1. YZn2Si2 in C2/m, on the lattice of YAl2Si2: DFT-PBEsol mean nearest-neighbor separation 2.599 angstrom, average distance from the Zn site to its 8 nearest neighbors 2.679 angstrom